Calculated properties

In the lab, Na2LiAlH6 (Fm-3m) shows a density of 1.405 g/cm³. At the DFT (r2SCAN) level, elpasolite Na2LiAlH6 shows a density of 1.47 g/cm³, an energy above competing phases of -10 meV/atom and a cohesive energy of 2.44 eV/atom.
At the DFT (r2SCAN) level, Zn3Ge5As8 in P-4, No. 81 shows a density of 5.13 g/cm³, an energy above competing phases of 99 meV/atom, a cohesive energy of 3.01 eV/atom and a states at Fermi level of 0.25 per eV per atom.
According to DFT (r2SCAN), cadmium(I) hydride (CdH) in F-43m, No. 216 has a density of 6.41 g/cm³, a cohesive energy of 1.18 eV/atom and a states at Fermi level of 0.427 per eV per atom.
According to DFT (r2SCAN), CaGaAlSi2 in P3m1 has a density of 3.06 g/cm³, a cohesive energy of 3.88 eV/atom and a states at Fermi level of 0.118 per eV per atom.
According to DFT (r2SCAN), PtCdSi in Pnma has a density of 10.01 g/cm³, an energy above competing phases of 108 meV/atom, a cohesive energy of 4.17 eV/atom and a states at Fermi level of 0.39 per eV per atom.
According to DFT (r2SCAN), NdY2O3Br3 in P4/nmm has a density of 5.22 g/cm³ and an energy above competing phases of 8 meV/atom.
When SnTe (Fm-3m) is measured, the density is 6.5 g/cm³ and the cohesive energy is 568 kJ/mol, or 2.94 eV per atom (heats of formation). At the DFT (r2SCAN) level, cubic stannous telluride (spin-unpolarized) shows a density of 6.33 g/cm³ and a cohesive energy of 3.03 eV/atom.
According to DFT (r2SCAN), Pd3SnH in Pm-3m, No. 221 has a density of 10.92 g/cm³, an energy above competing phases of 28 meV/atom, a cohesive energy of 3.95 eV/atom and a states at Fermi level of 0.56 per eV per atom.